Calculated properties

## C2H3N5O2 (space group No. 19)
r²SCAN+rVV10 shifted to the HSE06 gap results
refractive index at 589 nm (along a): 1.57
refractive index at 589 nm (along b): 1.84
refractive index at 589 nm (along c): 2.02

## MnCr2TiO6 (space group No. 146)
r²SCAN+U shifted to the HSE06 gap results
refractive index at 589 nm (across c): 2.44
refractive index at 589 nm (along c): 2.40

## C18H20Li2O12 (space group No. 2)
r²SCAN+rVV10 shifted to the HSE06 gap results
refractive index at 589 nm (at 31° from b): 1.50
refractive index at 589 nm (at 13° from c): 2.01
refractive index at 589 nm (at 33° from a): 2.10

## C12H24CuN10O8 (space group P-1)
r²SCAN+rVV10 shifted to the HSE06 gap results
refractive index at 589 nm (at 7° from a): 1.47
refractive index at 589 nm (at 43° from b): 1.71
refractive index at 589 nm (at 37° from c): 1.84

## SrHgGeS4 (space group No. 40)
r²SCAN+rVV10 shifted to the HSE06 gap results
refractive index at 589 nm (along a): 2.39
refractive index at 589 nm (along b): 2.45
refractive index at 589 nm (along c): 2.64

## C10H12N6O4S2 (space group No. 2)
r²SCAN+rVV10 shifted to the HSE06 gap results
refractive index at 589 nm (at 42° from c): 1.55
refractive index at 589 nm (at 37° from b): 1.90
refractive index at 589 nm (at 51° from c): 1.95

## RbUO3I (space group No. 11)
r²SCAN shifted to the HSE06 gap+SOC results
refractive index at 589 nm (at 15° from a): 1.96
refractive index at 589 nm (at 28° from c): 2.38
refractive index at 589 nm (along b): 2.46

## C12H24MnN10O10 (space group P-1)
r²SCAN+rVV10 shifted to the HSE06 gap results
refractive index at 589 nm (at 30° from b): 1.46
refractive index at 589 nm (at 54° from c): 1.76
refractive index at 589 nm (at 41° from c): 1.78

## CeBiBr6 (space group No. 12)
r²SCAN+rVV10 shifted to the HSE06 gap results
refractive index at 589 nm (along b): 1.89
refractive index at 589 nm (at 47° from a): 1.96
refractive index at 589 nm (at 29° from c): 1.96

## lead uranate (space group No. 15)
r²SCAN shifted to the HSE06 gap results
refractive index at 589 nm (at 34° from c): 2.19
refractive index at 589 nm (along b): 2.28
refractive index at 589 nm (at 20° from a): 2.36

## Cs3Ce3ThSe8 (space group No. 166)
r²SCAN+rVV10 shifted to the HSE06 gap results
refractive index at 589 nm (across c): 2.15
refractive index at 589 nm (along c): 2.03

## Ba3SnNb2O9 (space group No. 164)
r²SCAN shifted to the HSE06 gap results
refractive index at 589 nm (across c): 2.53
refractive index at 589 nm (along c): 2.56

## beryllium sulfide (space group No. 136)
r²SCAN shifted to the HSE06 gap results
refractive index at 589 nm (across c): 2.25
refractive index at 589 nm (along c): 2.22

## Cu4PbP10 (space group R3m)
r²SCAN shifted to the HSE06 gap results
refractive index at 589 nm (across c): 4.54
refractive index at 589 nm (along c): 4.36

## C15H11CrNO3 (space group P-1)
r²SCAN+rVV10 shifted to the HSE06 gap results
refractive index at 589 nm (at 32° from c): 1.88
refractive index at 589 nm (at 43° from b): 2.01
refractive index at 589 nm (at 39° from a): 2.12

## AcAgTeSe (space group No. 166)
r²SCAN+rVV10 shifted to the HSE06 gap results
refractive index at 589 nm (across c): 3.11
refractive index at 589 nm (along c): 2.91